Calculated properties

Formula; Space group; Functional; Remark; ΔH_mix relative to ZrTi2TaGe2 (P4mm) and ZrTi2MoGe2 (P4mm) [meV per atom]
Zr2Ti4TaMoGe4; I4mm; SCAN; doubtful: it includes the strain energy of another functional's geometry; 4.069